Calculated properties

Formula, Symmetry, Method, Result, experiment
tetragonal La2Au4Zn3Ge (lanthanum gold zinc germanide), "P-4m2, tetragonal", DFT (r2SCAN), reflectance at a wavelength of 450 nm 57 %; reflectance at a wavelength of 550 nm 64 %; reflectance at a wavelength of 633 nm 64 %; reflectance at a wavelength of 650 nm 63 %, -
monoclinic Sr2PuNbO6 (strontium plutonium niobium oxide), "C2/m, monoclinic", DFT (r2SCAN), shortest Nb–O bond length 2.00 Å; shortest Pu–O bond length 2.29 Å; shortest Sr–O bond length 2.52 Å, -
AuCu3-type Sn3U, -, DFT (r2SCAN), modulus of elasticity in shear 30.2 GPa; elastic modulus 78.4 GPa; Poisson's ratio ν 0.30; mass density 9.67 g/cm^3; bulk modulus (K) 64.8 GPa; universal anisotropy index (5G_V/G_R + K_V/K_R − 6) 0.24, density = 9.95 g/cm³ (L12)
monoclinic YSe2Cl2, "C2/m, monoclinic", r2SCAN+rVV10, m_e* along a 0.61 mₑ; out-of-plane (⊥ ab) electron effective mass m* 0.69 mₑ, -
triclinic C13H9BCl3N, "P-1, triclinic", r2SCAN+rVV10, C 2p orbital occupancy per atom 2.8; occupied C 2p band center relative to the valence band maximum -4.84 eV; H 1s orbital occupancy per atom 0.7; occupied H 1s band center relative to the valence band maximum -5.72 eV; B 2p orbital occupancy per atom 1.3; occupied B 2p band center relative to the valence band maximum -4.77 eV, -
trigonal Ca3V2Cu2P4 (calcium vanadium copper phosphide), "P-3m1, trigonal", DFT (r2SCAN), shortest Cu–P bond length 2.28 Å; shortest V–P bond length 2.43 Å; shortest Ca–P bond length 2.93 Å, -
orthorhombic NiMo2Re2S8 (nickel molybdenum rhenium sulfide), "Imm2, orthorhombic", DFT (r2SCAN), total magnetic moment per atom 0.00 μ_B/atom, -
monoclinic Cs5IO6, "C2/m, monoclinic", hybrid DFT (HSE06), computed band-gap energy 3.10 eV, -
Ba2Cu3O4I2, I4/mmm, DFT (r2SCAN), mean atomic volume 22.6 Å^3/atom, -
tetragonal Mg2ZnWN4 (magnesium zinc tungsten nitride), "I-42m, tetragonal", r2SCAN shifted to the HSE06 gap, static refractive index n(0) 2.30; optical dielectric constant 5.27; n at 589 nm 2.38; Δn(λ → ∞) 0.103; birefringence at 589 nm 0.124; Abbe number (ν_d) 21, -
LiB13C2, Imma, DFT (r2SCAN), Pugh's ratio B/G 2.36; P-wave velocity V_P 11.8 km s⁻¹; v_t 6.15 km s⁻¹; Debye velocity 6.88 km s⁻¹; θ_D 1038 K; glass limit of κ_lat 3.4 W/m-K, -
triclinic Dy2CoS2O14Te2, "P-1, triclinic", r2SCAN+U, bulk modulus B 50 GPa, -
monoclinic In2PbI2Cl2, "C2/m, monoclinic", DFT (r2SCAN), r2SCAN band gap without spin-orbit coupling 1.60 eV, -
Ba2Pd4AuSb3, P-4m2, DFT (r2SCAN), free-carrier plasma energy without interband screening 4.01 eV; minimum Drude plasma frequency over polarization directions 2.97 eV; lowest bulk plasmon energy 11.74 eV; LSPR quality factor −ε′/ε″ (λ = 633 nm) 0.24; solar absorptance at zero transmittance 47 %; visible light transmittance of a 10 nm film 45 %, -
hexagonal intermetallic KTl, "P6_3/mmc, hexagonal", DFT (r2SCAN), N_6s(E_F) of Tl in states/(eV·Tl atom) 0.001; N_6p(E_F) of Tl in states/(eV·Tl atom) 0.28, -
CaSc3Pt4, P4/mmm, DFT (r2SCAN), shortest Sc–Pt bond length 2.81 Å; shortest Ca–Pt bond length 2.95 Å, -
trigonal V2MnRaLi2O8, "P-3, trigonal", r2SCAN+U, density-of-states mass of conduction electrons 11 mₑ; CB effective density of states at room temperature 9.4e+20 cm⁻³; CB1–CB2 separation within the CBM spin channel 0.01 eV; hole effective mass m_p* 12 mₑ; m_h* (DOS) 9.2 mₑ; effective valence band density of states (300 K) 7e+20 cm⁻³, -
V2Fe3Al3, Immm, DFT (r2SCAN), shortest V–Fe bond length 2.40 Å; shortest Fe–Al bond length 2.49 Å, -
cubic intermetallic Ti6PdZn, "Pm-3, cubic", DFT (r2SCAN), total magnetic moment per atom 0.00 μ_B/atom, -
rhombohedral FrYbTe2 (francium ytterbium telluride), "R-3m, rhombohedral", r2SCAN+rVV10, Yb 5d orbital occupancy per atom 1.9; Yb 4f orbital occupancy per atom 13.4; mean energy of the filled ytterbium 4f states measured from the Fermi level -1.21 eV; Te 5s orbital occupancy per atom 1.7; mean energy of the filled tellurium 5s states measured from the Fermi level -10.02 eV; Te 5p orbital occupancy per atom 4.7, -
Nb3ZnC, Cmcm, DFT (r2SCAN), free-carrier plasma energy without interband screening 3.33 eV; minimum Drude plasma frequency over polarization directions 2.41 eV; lowest bulk plasmon energy 19.42 eV; solar absorptance at zero transmittance 45 %; visible light transmittance of a 10 nm film 20 %; hyperbolic bandwidth 0.00 eV, -
monoclinic Pd8Ga2Ge (palladium gallium germanide), "C2/m, monoclinic", DFT (r2SCAN), perceptual lightness L* 80; CIELAB a* 1; CIE 1976 b* coordinate 6; metric chroma C*_ab 6, -
C6H17BClN, P21, r2SCAN+rVV10, electron m* at 8° relative to the c axis 0.78 mₑ; conduction-band effective mass along b 1.3 mₑ; effective mass of conduction electrons along a direction inclined 8° to the reciprocal lattice vector a* 1.7 mₑ, -
orthorhombic Rb2Na2ZrTe4 (rubidium sodium zirconium telluride), "C222, orthorhombic", r2SCAN+rVV10 shifted to the HSE06 gap, "static refractive index n(0) 2.17; optical dielectric constant 4.71; n at 589 nm 2.40; Δn(λ → ∞) 0.111; birefringence at 589 nm 0.168; E_onset (direct absorption, α = 1/μm) 2.57 eV", -